[r2SCAN ΔSCF on r2SCAN+rVV10 geometries] beta-Ga2O3 (010) (clean surface), surface O atom (bonded to 2 Ga, and to C of the adsorbate; 0.1 Å above the adsorbate-free surface's top heavy atom) beside reacted hexafluoroacetylacetone (enol) (split into C5HF6O2 (on Ga and O) and H (on O)), adsorbed at an areal density of 0.73/nm² (remark: its lab check passed, but had no case like this; the surface is metastable, as it has a lower form; other products may be lower): O 1s core ionization energy (relative to the vacuum level of the surface with no adsorbate, calibrated using one experimental peak) = 537.29 eV, O 1s chemical shift referenced to the substrate's own O 1s line = 0.95 eV, ΔBE_initial(O 1s) vs. substrate peak = 0.81 eV, final-state component of the O 1s CLS (referenced to the substrate line) = 0.14 eV
[DD-PBE0 + transition-state theory with r2SCAN prefactors] missing oxygen atom in the amorphous InGaZnO4 network, sample-averaged (remark: a learned potential made the glass; not checked against measurements): log₁₀ D_eff (cm² s⁻¹) at 100 °C, accounting for trapping in charge state 0, with the Fermi level at the conduction-band minimum = -25.0, log₁₀ D_eff (cm² s⁻¹) at 200 °C, accounting for trapping in charge state 0, with the Fermi level at the conduction-band minimum = -19.8, log₁₀ D_eff (cm² s⁻¹) at 300 °C, accounting for trapping in charge state 0, with the Fermi level at the conduction-band minimum = -16.5, log₁₀ D_eff (cm² s⁻¹) at 400 °C, accounting for trapping in charge state 0, with the Fermi level at the conduction-band minimum = -14.1
[r2SCAN meta-GGA] In-Zn-O in the amorphous phase (In:Zn at. ratio 1:5), O atom (bonded to 1 In and 3 Zn; 2.89 Å from the defect) (the lower in coupling of 2 such) at an O vacancy holding one H (charge +1; as H on metal; the missing O was bonded to 1 In and 4 Zn; nearest metals Zn at 1.8 Å, Zn at 2.2 Å, In at 2.2 Å, Zn at 2.6 Å and Zn at 2.7 Å) (remark: such values missed their lab check; a learned potential made the glass): nuclear quadrupole coupling constant C_Q of ¹⁷O = -2.64 MHz, electric-field-gradient (EFG) asymmetry η = 0.36
[r2SCAN+rVV10] α-cristobalite SiO2(101) at a hydroxyl coverage of 4.9 nm⁻² (one OH per silanol Si), reaction O-AlMe(OiPr)* + NH2 → O-Al(OiPr)(CH2)* + NH3 (hydrogen abstraction by a radical; following O-H* + AlMe2(OiPr) → O-AlMe(OiPr)* + CH4; the grafted Al is bonded to one O and one OH of the surface), 1.63 nm² surface cell (remark: not checked against measurements; a lower path may exist; depends by tenths of an eV on whether the radical is hydrogen-bonded; depends on whether the radical takes a hydrogen bond): activation energy Ea measured from the adsorbed state = 0.20 eV, E(TS) − E(separated reactants) = 0.12 eV, activation barrier for the reverse reaction, starting from the adsorbed products = 1.18 eV, largest energy rise from any state to any later state along the reaction coordinate, including product desorption = 0.71 eV
[HSE06 hybrid DFT] orthorhombic Hf0.5Zr0.5O2(100) on amorphous SiO2, Si atom (bonded to 3 O at 1.55 to 1.56 Å; 2.1 Å from the defect's centre; 3.9 Å into the amorphous SiO2 from the interface) at an O vacancy (charge +2; 2.1 Å into the amorphous SiO2 from the interface) in a stack (remark: one small model of the interface; the alloy is an ordered stand-in; includes a wider rearrangement of the stack): ground-state intrinsic atomic orbital (IAO) charge on the silicon atom = 1.91 e
[r2SCAN ΔSCF on r2SCAN+rVV10 geometries] TiN(100) (clean surface), F atom (in C4F5; bonded to C; one of 4 alike) of reacted hexafluorobutadiene (split into C4F5 (on Ti) and F (on Ti)), adsorbed at an areal density of 0.86/nm² (remark: not checked against measurements; other products may be lower; the hole is probably overscreened in this small cell; a charge-transfer final state, so the main line may lie higher): F 1s BE shift (adsorbate-free surface's work function added, ref. C-bound F in C4F6 gas, 1.31 Å from its non-H neighbor) = -3.39 eV, final-state (screening) part of the F 1s shift (relative to F bonded to C in gaseous C4F6, 1.31 Å from its heavy neighbour, after adding the adsorbate-free surface's work function) = -1.55 eV
[r2SCAN+rVV10] initially clean amorphous HfO2 with 10.0 O atoms per nm² replaced by S, surface unit cell of 1.20 nm² (remark: a rebuilt layer, which a real surface needn't reach; from a provisional projection; one patch of a glass that a learned potential made; the slab may be too thin): bond-averaged S-Hf ICOHP for added S atoms with Hf coordination number 2 = -5.28 eV, mean BO(S–Hf) by ICOBI, added S bonded to 2 Hf = 1.03
[scalar-relativistic PBE0] free pair of neutral neon and gold atoms, pair energy minus the sum of the isolated-atom energies, lowest state found (remark: not checked against measurements): potential energy of interaction with the atoms 0.25 Å apart = 7579.9 eV, potential energy of interaction with the atoms 0.3 Å apart = 4854.5 eV, potential energy of interaction with the atoms 0.35 Å apart = 3259.7 eV, potential energy of interaction with the atoms 0.4 Å apart = 2278.6 eV, potential energy of interaction with the atoms 0.45 Å apart = 1635.1 eV, potential energy of interaction with the atoms 0.5 Å apart = 1192.0 eV